Mn$_3$FeS$_4$ [No. 215] | r2SCAN meta-GGA | m$_e$*: 1.50 m0
MoNi4Pt3 [Immm] | r2SCAN meta-GGA | plasma energy: 3.77 eV | rms Fermi velocity ⟨v_F²⟩^(1/2): 2.39 ×10⁵ m/s | electrical resistivity times electron MFP: 9.82 ×10⁻¹⁶ Ω m² | min. plasma freq.: 3.19 eV | largest principal value of ω$_p$: 4.03 eV | figure of merit ρλ along the optimal transport axis: 8.48 ×10⁻¹⁶ Ω m²